DFT results

DFT (r2SCAN) gives rhombohedral Co4MnVSi2 [R-3m] a mean screening shift of the Co 2p3/2 core level of 0.01 eV.